First-principles data

crystal	space group	system	lab value	method	result
SmZnSb2	C2221	-	-	DFT-r2SCAN	D_calc 7.31 g/cm³; formation energy ΔEcp relative to the most competing phases 113 meV atom⁻¹; N(EF) 0.29 per eV per atom
B3 CaTe	-	-	-	r2SCAN+rVV10	shear modulus 3.5 GPa; Young's modulus 10.2 GPa
wurtzite ZnSe	No. 186	-	ZnSe (zincblende, F-43m): bulk modulus = 62 GPa (ultrasonic)	DFT-r2SCAN	bulk modulus B 65 GPa
Nb5Se4	No. 87	-	-	DFT-r2SCAN	D_calc 7.60 g/cm³; formation energy ΔEcp relative to the most competing phases 12 meV atom⁻¹; cohesion energy 5.50 eV atom⁻¹; N(EF) 0.53 per eV per atom
Ba2Zr7O16	No. 148	-	-	r2SCAN+rVV10	calculated direct gap Eg^dir 4.55 eV
Sn2As2Te5	Cm	(001) surface	-	r2SCAN+rVV10	γ_surf 0.2 J m⁻²
CuMg2AlSe4	No. 31	-	-	DFT-r2SCAN	mean atomic volume 24 Å³/atom
CdAlSbTe	No. 31	temperature: 300, mass of: Al, mass: 120.0	-	Boltzmann equation in r2SCAN, with Al's mass set to 120	Tr(κph)/3 at T = 300 K from the phonon Boltzmann equation at the r2SCAN level, with one atomic species assigned a different mass 5.76 W/(m K); lattice thermal conductivity along the most conductive direction at 300 K (BTE, r2SCAN, atomic mass of one element changed) 6.68 W/(m K); lattice thermal conductivity along the least conductive direction at 300 K (BTE, r2SCAN, one element's atomic mass modified) 4.60 W/(m K); κL,max/κL,min at 300 K (r²SCAN, BTE, mass of one element modified) 1.45; direction-averaged κL at 300 K without isotope scattering (r2SCAN phonon BTE, modified atomic mass for one element) 5.81 W/(m K); average phonon linewidth-to-frequency ratio at 300 K from the r2SCAN Boltzmann transport equation with the mass of one element modified 1.32 %